Simulation summary

Task: estimate the PBEsol on rescaled r²SCAN geometries result for a freestanding (110) thin film (t = 0.42 nm) of cubic OsAl (space group Pm-3m, no. 221) (conduction along [001] at 300 K, 2 atomic planes thick) (remark: not checked against measurements).
Answer: ballistic Landauer conductance per unit width at μ − EF = -0.2 eV 8.34 G₀/nm, ballistic Landauer conductance per unit width at μ − EF = -0.1 eV 8.29 G₀/nm, ballistic Landauer conductance per unit width at μ − EF = +0.1 eV 8.18 G₀/nm and ballistic Landauer conductance per unit width at μ − EF = +0.2 eV 7.51 G₀/nm

Q: What does DFT-r2SCAN give for a free-standing 3.08 nm thick (001) film of Pt2Si (space group I4/mmm) (21 atomic layers, both faces Si-terminated, 300 K, current along [110]) (remark: not checked against measurements)?
A: The ballistic Landauer conductance per unit width at μ − EF = -0.2 eV is 16.4 G₀/nm, the ballistic Landauer conductance per unit width at μ − EF = -0.1 eV is 15.0 G₀/nm, the ballistic Landauer conductance per unit width at μ − EF = +0.1 eV is 14.9 G₀/nm and the ballistic Landauer conductance per unit width at μ − EF = +0.2 eV is 14.3 G₀/nm.

Task: estimate the RPBE on rescaled r²SCAN geometries result for a freestanding (110) thin film (t = 0.95 nm) of cubic ScAl (space group Pm-3m, no. 221) (conduction along [1-10] at 300 K, 4 atomic planes thick) (remark: not checked against measurements).
Answer: ballistic Landauer conductance per unit width at μ − EF = -0.2 eV 3.93 G₀/nm, ballistic Landauer conductance per unit width at μ − EF = -0.1 eV 4.55 G₀/nm, ballistic Landauer conductance per unit width at μ − EF = +0.1 eV 5.38 G₀/nm and ballistic Landauer conductance per unit width at μ − EF = +0.2 eV 6.13 G₀/nm

Task: estimate the PBEsol on rescaled r²SCAN geometries result for a free-standing 0.66 nm thick (112) film of NbP (space group I41md) (6 atomic layers, unlike faces with the top one Nb-terminated, with 3.4 O atoms/nm² adsorbed in an ordered layer on the top face, 300 K, current along [11-1]) (remark: not checked against measurements).
Answer: ballistic Landauer conductance per unit width at μ − EF = -0.2 eV 2.02 G₀/nm, ballistic Landauer conductance per unit width at μ − EF = -0.1 eV 1.99 G₀/nm, ballistic Landauer conductance per unit width at μ − EF = +0.1 eV 2.31 G₀/nm and ballistic Landauer conductance per unit width at μ − EF = +0.2 eV 2.51 G₀/nm

Task: estimate the PBEsol on rescaled r²SCAN geometries result for a freestanding (110) thin film (t = 1.89 nm) of orthorhombic HfSi2 (space group Cmcm, no. 63) (32 atomic layers, symmetric Si termination, as-cut d12 = 0.38 Å to the subsurface Si layer, T = 300 K, I ∥ [1-10]) (remark: not checked against measurements).
Answer: ballistic Landauer conductance per unit width at μ − EF = -0.2 eV 3.68 G₀/nm, ballistic Landauer conductance per unit width at μ − EF = -0.1 eV 4.52 G₀/nm, ballistic Landauer conductance per unit width at μ − EF = +0.1 eV 4.44 G₀/nm and ballistic Landauer conductance per unit width at μ − EF = +0.2 eV 3.98 G₀/nm

Q: What does PBEsol on rescaled r²SCAN geometries give for a free-standing 0.65 nm thick (0001) film of Os (space group P63/mmc) (3 atomic layers, with 7.7 F atoms/nm² adsorbed in an ordered layer on the top face, 300 K, current along [1-100]) (remark: not checked against measurements)?
A: The ballistic Landauer conductance per unit width at μ − EF = -0.2 eV is 9.81 G₀/nm, the ballistic Landauer conductance per unit width at μ − EF = -0.1 eV is 9.48 G₀/nm, the ballistic Landauer conductance per unit width at μ − EF = +0.1 eV is 9.68 G₀/nm and the ballistic Landauer conductance per unit width at μ − EF = +0.2 eV is 9.88 G₀/nm.